* Ca24CuMg7O32 (Fmmm): PBE0 mass per unit volume 3.49 g/cm^3, formation energy ΔE_cp relative to the most competing phases 90 meV atom⁻¹
* CuGaSi2P4 (I-42m): r2SCAN meta-GGA mass per unit volume 3.54 g/cm^3, formation energy ΔE_cp relative to the most competing phases 32 meV atom⁻¹, cohesive energy E_c 4.03 eV per atom
* zirconium tin carbide MAX phase: r2SCAN meta-GGA mass per unit volume 7.19 g/cm^3, cohesive energy E_c 6.44 eV per atom, total density of states (TDOS) at E_F 0.39 per eV per atom [measured: density 7.16 g/cm³ (211 MAX phase, theoretical density from lattice parameters)]
* NaCu15Zn8Sn8OTe7Se24 (P1, triclinic): HSEsol mass per unit volume 5.71 g/cm^3, formation energy ΔE_cp relative to the most competing phases 36 meV atom⁻¹
* Ba4Sr3LaO8 (I4/mmm, tetragonal): r2SCAN+rVV10 mass per unit volume 5.89 g/cm^3, formation energy ΔE_cp relative to the most competing phases 88 meV atom⁻¹, cohesive energy E_c 5.49 eV per atom, total density of states (TDOS) at E_F 0.16 per eV per atom
* Fe7Pt24 (Pm-3m): r2SCAN meta-GGA mass per unit volume 18.15 g/cm^3, cohesive energy E_c 5.71 eV per atom, total density of states (TDOS) at E_F 0.738 per eV per atom
* perovskite-type YRh3B (Pm-3m, cubic): DFT (PBEsol) mass per unit volume 9.49 g/cm^3, formation energy ΔE_cp relative to the most competing phases -46 meV atom⁻¹, total density of states (TDOS) at E_F 0.75 per eV per atom
* IrPt5Zn3Al3 (P3m1): MS2 mass per unit volume 14.40 g/cm^3, total density of states (TDOS) at E_F 0.36 per eV per atom
* PtSc15Ge8Se32 (C2/m): r2SCANh mass per unit volume 4.62 g/cm^3, formation energy ΔE_cp relative to the most competing phases 126 meV atom⁻¹
* Hf4Ti2TlPbB10 (Pmn21, orthorhombic): r2SCAN meta-GGA mass per unit volume 10.43 g/cm^3, formation energy ΔE_cp relative to the most competing phases 52 meV atom⁻¹, cohesive energy E_c 6.53 eV per atom, total density of states (TDOS) at E_F 0.16 per eV per atom
* Zr6CuAu2 (P-62m): r2SCAN meta-GGA mass per unit volume 9.04 g/cm^3, formation energy ΔE_cp relative to the most competing phases 90 meV atom⁻¹, cohesive energy E_c 5.25 eV per atom, total density of states (TDOS) at E_F 1.23 per eV per atom
* HfNb2C2 (Immm, orthorhombic): r2SCAN meta-GGA mass per unit volume 9.28 g/cm^3, formation energy ΔE_cp relative to the most competing phases 45 meV atom⁻¹, cohesive energy E_c 7.63 eV per atom, total density of states (TDOS) at E_F 0.27 per eV per atom
* La3BC2N (Cmcm, orthorhombic): DFT (PBEsol) mass per unit volume 6.43 g/cm^3, formation energy ΔE_cp relative to the most competing phases 12 meV atom⁻¹, total density of states (TDOS) at E_F 0.32 per eV per atom
* Mg4CdS5 (C2/m, monoclinic): r2SCAN+rVV10 mass per unit volume 3.42 g/cm^3, formation energy ΔE_cp relative to the most competing phases 23 meV atom⁻¹, cohesive energy E_c 3.88 eV per atom
* U3Au3Sn4 (I-43d, cubic): r2SCAN meta-GGA mass per unit volume 11.86 g/cm^3, formation energy ΔE_cp relative to the most competing phases -16 meV atom⁻¹, cohesive energy E_c 4.38 eV per atom, total density of states (TDOS) at E_F 0.59 per eV per atom
* Zn2RuCl6 (C2/m, monoclinic): r2SCAN+rVV10 mass per unit volume 3.99 g/cm^3, formation energy ΔE_cp relative to the most competing phases 30 meV atom⁻¹, cohesive energy E_c 3.13 eV per atom